Simulation summary

Task: estimate the HSE06+D3(BJ) result for 1T-vanadium disulfide [P-3m1].
Answer: DOS within ~0.4 eV of EF 0.054 states/eV per atom, spin polarisation of the electronic states near the Fermi level 56.55 % and largest local magnetic moment (spin contribution) 1.158 μB

Q: What does PBEsol give for ordered Hf0.25Ti1.75N [Imm2]?
A: The DOS within ~0.4 eV of EF is 0.498 states/eV per atom.

Q: What does rMS-RPBEl give for a lead-on-aluminum substitution in Ta5AlSi2 (tantalum aluminum silicide) [Fmmm] (on 1 of 4 sublattice sites)?
A: The DOS within ~0.4 eV of EF is 0.299 states/eV per atom.

Task: estimate the r2SCAN result for La6As2SbBi3 [P-1].
Answer: cell parameter a 4.579 Å, b-axis length 9.202 Å and unit cell dimension c 10.27 Å

Q: What does optB88-vdW give for a (11-20) slab of Pt-Au-Ag compound PtAuAg2 [R-3m] (t_film = 4.2 Å) (remark: doubtful)?
A: The DOS within ~0.2 eV of EF is 0.570 states/eV per atom.

Task: estimate the rev-vdW-DF2 result for the (11-20) surface of Hf4C2AsSe [P-6m2] (6.8 Å film).
Answer: calculated electronic band gap 0.00 eV

Q: What does PBEsol give for a vanadium-on-titanium substitution in Ti-Nb-Al compound Ti2NbAl9 [I4/mmm] (on 1 of 8 sublattice sites) (remark: doubtful: it relaxed to a cell whose proportions differ from the given one's by over 8%)?
A: The DOS within ~0.4 eV of EF is 0.350 states/eV per atom.

Task: estimate the vdW-DF2 result for the Nb-Au compound Nb5Au2 [I4/mmm].
Answer: DOS within ~0.4 eV of EF 0.932 states/eV per atom